r2SCAN+rVV10 run on a free-standing (101) film of 6 cation layers cut from anatase (I41/amd) TiO2, 2×1 cell, bare, doped with 2 Sc for Ti and 1 O vacancy per 39 Å² cell, dopants in the second cation layer (remark: not checked against measurements) finished: average ECN of Sc = 5.45, average Sc bond length = 2.047 Å, average Bader charge of Sc = 2.09 e, Sc–Sc NN distance = 3.06 Å, min. V_O–Sc spacing = 1.90 Å, mean Δ(bond vector) far from dopants = 0.03 Å